DFT results

crystal  symmetry  functional  E$_{form}$ [eV per atom]
Mn$_4$Rh$_4$BiSb$_3$  P-43m  PET-OMat-S (machine-learned potential)  -0.2